Calculated properties

G0W0@ωB97X-D3(BJ)//ωB97X-D3(BJ) run on gaseous NbF5(OMe2), name: (dimethyl ether)pentafluoroniobium (remark: not checked against measurements) finished: binding energy of occupied level 1 counted down from the HOMO, degenerate levels counted once = 12.2 eV, binding energy of occupied level 2 counted down from the HOMO, degenerate levels counted once = 14.0 eV, binding energy of occupied level 3 counted down from the HOMO, degenerate levels counted once = 14.1 eV, binding energy of occupied level 4 counted down from the HOMO, degenerate levels counted once = 14.5 eV, binding energy of occupied level 5 counted down from the HOMO, degenerate levels counted once = 14.6 eV, binding energy of occupied level 6 counted down from the HOMO, degenerate levels counted once = 14.7 eV
G0W0@ωB97X-D3(BJ)//ωB97X-D3(BJ) run on gaseous AsMe2(NEtMe), name: (ethylmethylamino)dimethylarsine finished: binding energy of occupied level 1 counted down from the HOMO, degenerate levels counted once = 8.2 eV, binding energy of occupied level 2 counted down from the HOMO, degenerate levels counted once = 8.9 eV, binding energy of occupied level 3 counted down from the HOMO, degenerate levels counted once = 11.2 eV, binding energy of occupied level 4 counted down from the HOMO, degenerate levels counted once = 11.6 eV, binding energy of occupied level 5 counted down from the HOMO, degenerate levels counted once = 12.4 eV, binding energy of occupied level 6 counted down from the HOMO, degenerate levels counted once = 13.0 eV
G0W0@ωB97X-D3(BJ)//ωB97X-D3(BJ) run on gaseous Co(CO)(NO)(py), name: carbonyl(nitrosyl)(pyridine)cobalt (remark: not checked against measurements; spin-contaminated) finished: binding energy of occupied level 1 counted down from the HOMO, degenerate levels counted once = 7.0 eV, binding energy of occupied level 2 counted down from the HOMO, degenerate levels counted once = 7.2 eV, binding energy of occupied level 3 counted down from the HOMO, degenerate levels counted once = 7.3 eV, binding energy of occupied level 4 counted down from the HOMO, degenerate levels counted once = 7.3 eV, binding energy of occupied level 5 counted down from the HOMO, degenerate levels counted once = 7.6 eV, binding energy of occupied level 6 counted down from the HOMO, degenerate levels counted once = 8.1 eV
G0W0@ωB97X-D3(BJ)//ωB97X-D3(BJ) run on gaseous CFBr2, name: dibromofluoromethyl radical (remark: not checked against measurements) finished: binding energy of occupied level 1 counted down from the HOMO, degenerate levels counted once = 9.1 eV, binding energy of occupied level 2 counted down from the HOMO, degenerate levels counted once = 11.1 eV, binding energy of occupied level 3 counted down from the HOMO, degenerate levels counted once = 11.3 eV, binding energy of occupied level 4 counted down from the HOMO, degenerate levels counted once = 11.6 eV, binding energy of occupied level 5 counted down from the HOMO, degenerate levels counted once = 12.1 eV, binding energy of occupied level 6 counted down from the HOMO, degenerate levels counted once = 12.4 eV
G0W0@ωB97X-D3(BJ)//ωB97X-D3(BJ) run on gaseous BHI, name: hydridoiodoboron (remark: not checked against measurements) finished: binding energy of occupied level 1 counted down from the HOMO, degenerate levels counted once = 8.5 eV, binding energy of occupied level 2 counted down from the HOMO, degenerate levels counted once = 10.5 eV, binding energy of occupied level 3 counted down from the HOMO, degenerate levels counted once = 10.9 eV, binding energy of occupied level 4 counted down from the HOMO, degenerate levels counted once = 11.1 eV, binding energy of occupied level 5 counted down from the HOMO, degenerate levels counted once = 12.8 eV, binding energy of occupied level 6 counted down from the HOMO, degenerate levels counted once = 13.2 eV
G0W0@ωB97X-D3(BJ)//ωB97X-D3(BJ) run on gaseous RhFCl2, name: dichlorofluororhodium (remark: not checked against measurements) finished: binding energy of occupied level 1 counted down from the HOMO, degenerate levels counted once = 10.7 eV, binding energy of occupied level 2 counted down from the HOMO, degenerate levels counted once = 10.8 eV, binding energy of occupied level 3 counted down from the HOMO, degenerate levels counted once = 11.2 eV, binding energy of occupied level 4 counted down from the HOMO, degenerate levels counted once = 11.2 eV, binding energy of occupied level 5 counted down from the HOMO, degenerate levels counted once = 11.7 eV, binding energy of occupied level 6 counted down from the HOMO, degenerate levels counted once = 11.7 eV
G0W0@ωB97X-D3(BJ)//ωB97X-D3(BJ) run on gaseous HfH2, name: hafnium dihydride (remark: not checked against measurements; spin-contaminated) finished: binding energy of occupied level 1 counted down from the HOMO, degenerate levels counted once = 7.1 eV, binding energy of occupied level 2 counted down from the HOMO, degenerate levels counted once = 10.3 eV, binding energy of occupied level 3 counted down from the HOMO, degenerate levels counted once = 11.7 eV
G0W0@ωB97X-D3(BJ)//ωB97X-D3(BJ) run on gaseous Pt(CO)2(NH3), name: amminedicarbonylplatinum (remark: not checked against measurements) finished: binding energy of occupied level 1 counted down from the HOMO, degenerate levels counted once = 8.3 eV, binding energy of occupied level 2 counted down from the HOMO, degenerate levels counted once = 8.7 eV, binding energy of occupied level 3 counted down from the HOMO, degenerate levels counted once = 9.0 eV, binding energy of occupied level 4 counted down from the HOMO, degenerate levels counted once = 9.7 eV, binding energy of occupied level 5 counted down from the HOMO, degenerate levels counted once = 13.5 eV, binding energy of occupied level 6 counted down from the HOMO, degenerate levels counted once = 14.8 eV
G0W0@ωB97X-D3(BJ)//ωB97X-D3(BJ) run on gaseous Ta(NtBu)(NEtMe)2, name: (tert-butylimido)bis(ethylmethylamido)tantalum (remark: not checked against measurements) finished: binding energy of occupied level 1 counted down from the HOMO, degenerate levels counted once = 6.4 eV, binding energy of occupied level 2 counted down from the HOMO, degenerate levels counted once = 8.0 eV, binding energy of occupied level 3 counted down from the HOMO, degenerate levels counted once = 8.2 eV, binding energy of occupied level 4 counted down from the HOMO, degenerate levels counted once = 8.8 eV, binding energy of occupied level 5 counted down from the HOMO, degenerate levels counted once = 8.9 eV, binding energy of occupied level 6 counted down from the HOMO, degenerate levels counted once = 11.1 eV
G0W0@ωB97X-D3(BJ)//ωB97X-D3(BJ) run on gaseous Mg(iPr-amd)2, name: bis(N,N'-diisopropylacetamidinato)magnesium finished: binding energy of occupied level 1 counted down from the HOMO, degenerate levels counted once = 7.3 eV
G0W0@ωB97X-D3(BJ)//ωB97X-D3(BJ) run on gaseous SeO2(OH)2, name: dihydroxodioxoselenium finished: binding energy of occupied level 1 counted down from the HOMO, degenerate levels counted once = 12.4 eV, binding energy of occupied level 2 counted down from the HOMO, degenerate levels counted once = 12.7 eV, binding energy of occupied level 3 counted down from the HOMO, degenerate levels counted once = 13.1 eV, binding energy of occupied level 4 counted down from the HOMO, degenerate levels counted once = 13.9 eV, binding energy of occupied level 5 counted down from the HOMO, degenerate levels counted once = 14.6 eV, binding energy of occupied level 6 counted down from the HOMO, degenerate levels counted once = 15.2 eV
G0W0@ωB97X-D3(BJ)//ωB97X-D3(BJ) run on gaseous CFI2, name: fluorodiiodomethyl radical (remark: not checked against measurements) finished: binding energy of occupied level 1 counted down from the HOMO, degenerate levels counted once = 8.5 eV, binding energy of occupied level 2 counted down from the HOMO, degenerate levels counted once = 9.9 eV, binding energy of occupied level 3 counted down from the HOMO, degenerate levels counted once = 10.1 eV, binding energy of occupied level 4 counted down from the HOMO, degenerate levels counted once = 10.4 eV, binding energy of occupied level 5 counted down from the HOMO, degenerate levels counted once = 10.9 eV, binding energy of occupied level 6 counted down from the HOMO, degenerate levels counted once = 11.1 eV